First-principles data

Ir3In2Sn2 (C2/m)
functional: r2SCAN
ωp: 4.03 eV
√⟨v_F²⟩: 4.50 ×10⁵ m/s
product of resistivity and mean free path: 15.1 ×10⁻¹⁶ Ω m²
lowest plasma frequency ωp: 2.61 eV
largest principal plasma frequency: 5.03 eV
resistivity × MFP along the best axis: 9.54 ×10⁻¹⁶ Ω m²

Hf2Cu2Zn (P4/mbm)
functional: r2SCAN
ωp: 3.55 eV
√⟨v_F²⟩: 3.63 ×10⁵ m/s
product of resistivity and mean free path: 15.2 ×10⁻¹⁶ Ω m²
lowest plasma frequency ωp: 2.35 eV
largest principal plasma frequency: 5.18 eV
resistivity × MFP along the best axis: 7.55 ×10⁻¹⁶ Ω m²

Na4AgCu3F12 (Im-3)
functional: r²SCAN+U
ωp: 0.44 eV
√⟨v_F²⟩: 0.30 ×10⁵ m/s
product of resistivity and mean free path: 81.9 ×10⁻¹⁶ Ω m²
spin polarization P of the electric current: 100 %

Ir2HfSn (P6_3/mmc)
functional: r2SCAN
ωp: 4.45 eV
√⟨v_F²⟩: 4.67 ×10⁵ m/s
product of resistivity and mean free path: 13.0 ×10⁻¹⁶ Ω m²
lowest plasma frequency ωp: 3.61 eV
largest principal plasma frequency: 4.81 eV
resistivity × MFP along the best axis: 11.6 ×10⁻¹⁶ Ω m²

Y4ScMg (P4/mmm)
functional: r2SCAN
ωp: 2.52 eV
√⟨v_F²⟩: 2.76 ×10⁵ m/s
product of resistivity and mean free path: 23.2 ×10⁻¹⁶ Ω m²
lowest plasma frequency ωp: 1.54 eV
largest principal plasma frequency: 2.88 eV
resistivity × MFP along the best axis: 18.1 ×10⁻¹⁶ Ω m²

Dy2Tl (Pmmn)
functional: r2SCAN
ωp: 1.95 eV
√⟨v_F²⟩: 3.01 ×10⁵ m/s
product of resistivity and mean free path: 41.5 ×10⁻¹⁶ Ω m²
lowest plasma frequency ωp: 1.83 eV
largest principal plasma frequency: 2.03 eV
resistivity × MFP along the best axis: 38.8 ×10⁻¹⁶ Ω m²

Au5Sb3 (P4/mmm)
functional: r2SCAN
ωp: 6.65 eV
√⟨v_F²⟩: 10.6 ×10⁵ m/s
product of resistivity and mean free path: 12.3 ×10⁻¹⁶ Ω m²
lowest plasma frequency ωp: 6.61 eV
largest principal plasma frequency: 6.66 eV
resistivity × MFP along the best axis: 11.9 ×10⁻¹⁶ Ω m²

Mg2MnVN4 (Pmn21)
functional: r2SCAN
ωp: 1.99 eV
√⟨v_F²⟩: 3.26 ×10⁵ m/s
product of resistivity and mean free path: 41.9 ×10⁻¹⁶ Ω m²
lowest plasma frequency ωp: 0.30 eV
largest principal plasma frequency: 2.49 eV
resistivity × MFP along the best axis: 25.4 ×10⁻¹⁶ Ω m²